First-principles data

Calculations on a (0 0 1)-oriented orthorhombic Mo₆W₅Ta surface (Immm) (13.4 Å thick) with r²SCAN+SOC (remark: doubtful: it includes the strain energy of another functional's geometry) yield a surface formation energy of 3.28 J m-2.

Calculations on a (1 0 0)-oriented tetragonal SnPd₂Sc₂ surface (P4/mbm) (7.5 Å thick) with MS1 (remark: doubtful: it includes the strain energy of another functional's geometry) yield a surface formation energy of 1.48 J m-2.

With PBEsol, we obtain for the (11-20) surface of AgGaTe2 (R3m) (11.1 Å film) a surface formation energy of 0.19 J m-2.

With r²SCAN, we obtain for a (1 0 0)-oriented monoclinic InCu₂Pd₈ surface (C2/m) (19.8 Å thick) a surface formation energy of 1.75 J m-2.

Calculations on a (10-10)-oriented hexagonal SnIrNp surface (P-62m) (12.6 Å thick) with LDA (remark: doubtful: it includes the strain energy of another functional's geometry) yield a surface formation energy of 1.64 J m-2.

Calculations on a (11-20)-oriented rhombohedral ZnCd₂BeS₄ surface (R3m) (9.6 Å thick) with HSE06 yield a surface formation energy of 0.23 J m-2.

With PBEsol, we obtain for a (11-20)-oriented trigonal GaMnMoC surface (P-3m1) (7.4 Å thick) a surface formation energy of 2.41 J m-2.

With r²SCAN, we obtain for a (1 0 0)-oriented orthorhombic Rb₂GeClBr₃ surface (Immm) (7.8 Å thick) a surface formation energy of 0.19 J m-2.